Simulation summary

Compound  Symmetry  System  Functional  Remark  Result
amorphous indium gallium zinc oxide with an atomic ratio of In:Ga:Zn = 5:1:6  -  O atom (bonded to 1 In and 3 Zn at 1.99 to 2.14 Å), non-defective cell, melt-quench realization 4  HSE06 on r²SCAN geometries  such values missed their lab check; a learned potential made the glass  quadrupole coupling C_Q of ¹⁷O 3.68 MHz
2L MoSe2 (R-type, AbA BcB → AbA CaC sliding)  -  out-of-plane pressure of 4 GPa, stacking labeled bottom to top, anions in uppercase  r²SCAN+rVV10  this method missed its lab check  width of a shear domain wall (Frenkel-Kontorova model) 2.53 nm
I in place of one Al atom 2.9 Å below the Al-terminated NiAl(100) surface  -  -  BEEF-vdW on rescaled rev-vdW-DF2 geometries  the same calculation in rev-vdW-DF2 missed its lab check on pure metals  segregation energy (from the like site 5.7 Å deep, negative if this site is favored) -0.31 eV
clean Cu(111)  -  N atom (in C2H6N; bonded to 2 C, and to 2 Cu of the surface) of the adsorbed product of the step Ti(NMe2)4 → Ti(NMe2)3* + NMe2*, surface concentration Γ = 1.14 nm⁻²  PBEsol ΔSCF on r²SCAN+rVV10 geometries  not checked against measurements; the product may have lower forms  core-level N 1s binding-energy shift (relative to N bonded to 2 C and Ti in gaseous Ti(NMe2)4, after adding the adsorbate-free surface's work function) -0.12 eV
dissociation of (CH3)3CNH2* into (CH3)3CNH* and H* on N-terminated ε-TaN(10-11)  -  -  harmonic transition-state theory on rev-vdW-DF2  this method missed its lab check on barriers  log10 of the forward rate constant in s⁻¹ (200 °C) 6.1; log10 of the forward rate constant in s⁻¹ (300 °C) 7.3; log10 of the forward rate constant in s⁻¹ (400 °C) 8.2; log10 of the backward rate constant in s⁻¹ (300 °C, per site at unit coverages) -3.1; log10 of the reaction probability per collision from the gas (300 °C) 0.0
the gas-phase oxidative addition CoCp(CO) + HI → CoHCpI(CO)  -  -  PW6B95-D3(BJ)//ωB97X-D3(BJ)  the same calculation in ωB97M-V missed its lab check on transition metals' reaction enthalpies  reaction enthalpy at 298 K -82.3 kJ/mol
gaseous ZrF2(OH)⁺  -  singlet, cation of: difluoro(hydroxo)zirconium  ωB97X-D3(BJ)  -  zero-point energy 0.468 eV; lowest harmonic wavenumber 121 cm-1; highest harmonic wavenumber 3864 cm-1
surface-bound SiHCl on (210)-oriented TiSi (silicon termination, axial lengths b < c < a)  -  -  RPBE//rev-vdW-DF2  the same calculation in rev-vdW-DF2 missed its lab check  formation energy (against SiH4(g), HCl(g) and H2(g)) -0.89 eV
N_O with added H near the a-Al2O3/a-InGaZnO4 interface  -  d_int = 2.5 Å (in a-InGaZnO4, from interface #1)  TASK  one site in one model; a metastable level in HSE06; the glass itself may hold the carrier; the passivant doesn't stay bonded at the defect; its depth differs with its charge; the same calculation in HSE06 missed its lab check  transition level above valence band of amorphous InGaZnO4 (+3/+2) 0.58 eV; transition level above valence band of amorphous InGaZnO4 (+2/+1) 0.70 eV
4H-SiC  -  V_{Si}-F_{C}, 4H phase, S = 3/2 center at the Si h site and C k site, net charge +2 e, local symmetry close to Cs  PBEsol on HSE06 geometries  such values missed their lab check; a state with opposed spins is lower; not HSE06's ground state; not corrected for spin contamination  zero-field splitting D (spin-spin part only) 1183 MHz; size of the zero-field splitting E (spin-spin part only) 0.00 MHz
clean p(2×2)-reconstructed Ge(100) surface with asymmetric (buckled) dimers after uptake of 4.7 H atoms/nm²  -  surface area of 1.28 nm² per cell  r²SCAN+rVV10  -  mean Bader charge (added H bonded to 1 Ge) -0.31 e; mean H-Ge bond length (added H bonded to 1 Ge) 1.538 Å
Mg1 O1  Fm-3m  point defect Nb_{Mg}, ground-state structure at each charge state q  hybrid DFT (HSE06)  the supercell may bias an open shell's anisotropy; not checked against measurements  change in formation energy at a hydrostatic volume change of -1.5% (charge +1, Fermi level at the valence band top) 106 meV; change in formation energy at a hydrostatic volume change of +1.5% (charge +1, Fermi level at the valence band top) -100 meV; change in formation energy at -2% biaxial strain in the (001) plane in the most favourable orientation (charge +1, Fermi level at the valence band top) 221 meV; change in formation energy at +2% biaxial strain in the (001) plane in the most favourable orientation (charge +1, Fermi level at the valence band top) -156 meV; change in formation energy at -1% strain under uniaxial stress along [110] in the most favourable orientation (charge +1, Fermi level at the valence band top) 68 meV; change in formation energy at +1% strain under uniaxial stress along [110] in the most favourable orientation (charge +1, Fermi level at the valence band top) -5 meV